DFT results

| Compound | Case | Theory | Remark | Result |
|---|---|---|---|---|
| freestanding (111)-oriented HfO$_2$ thin film 3 cation layers thick, cut from the ferroelectric orthorhombic Pca2_1 phase | P$_s$ along c, 1 × (OH⁻ on the + face, H⁺ on the − face) adsorbed per cell of area 45 Å² | one-shot HSE06 on r2SCAN+rVV10 orbitals and geometries | not checked against measurements; sensitive to the arrangement of H; the k-mesh can miss a band edge | electron affinity of the P+ face measured from the bulk E$_C$ 1.55 eV; electron affinity (EA) based on the bulk conduction band edge, on the face with negative polarisation charge 1.17 eV |
| freestanding (111)-oriented Hf$_{0.5}$Zr$_{0.5}$O$_2$ thin film 5 cation layers thick, cut from the ferroelectric orthorhombic Pca2_1 phase | P$_s$ along c, interleaved Hf and Zr atomic layers, double-sided NH$_3$ adsorption, 3 per side per 45 Å² cell | one-shot HSE06 on r2SCAN+rVV10 orbitals and geometries | not checked against measurements; sensitive to the arrangement of H; the k-mesh can miss a band edge | electron affinity of the P+ face measured from the bulk E$_C$ -1.09 eV; electron affinity (EA) based on the bulk conduction band edge, on the face with negative polarisation charge 0.24 eV |
| m-ZrO$_2$ (-111) slab in vacuum (P21/c, 2 cation layers) | adsorbate density 4 H$_2$O/44 Å² on each face | one-shot HSE06 on r2SCAN+rVV10 orbitals and geometries | not checked against measurements; some molecules are loosely bound and turn easily; sensitive to the arrangement of H; the k-mesh can miss a band edge | mean electron affinity χ of the two faces, referenced to the bulk conduction band minimum 0.95 eV |